First-principles data

Ni3Si (Pm-3m), (111) surface, 8.1 Å film by DFT (LDA) → E_vac − EF 5.06 eV
BaSrTe2 (P4/mmm, no. 123) by PET-OMat-S+D3(BJ) (machine-learned potential) → excess enthalpy over a mechanical mixture of Fm-3m BaTe and Fm-3m SrTe 25.36 meV atom⁻¹
Sc2GaN3 (P-3m1), (10-10) surface, 10.9 Å film by DFT-PBEsol → IP 4.40 eV
Al2CoNiRh2Ti2 (Cmmm, no. 65) by DFT-PBEsol → formation enthalpy -0.71 eV atom⁻¹